Calculated properties

formula & functional & d$_{min}$(As-Cl), central atom to ligand [angstrom] & longest As-Cl bond length, centre to ligand [angstrom] & d(As-N), centre to ligand [angstrom] & intrinsic atomic orbital charge on the central As [e] & QTAIM charge on the central As [e] \\
\hline
gaseous AsCl2(NEt2) & PBE0-D3(BJ) & 2.187 & 2.226 & 1.796 & 0.85 & 1.43 \\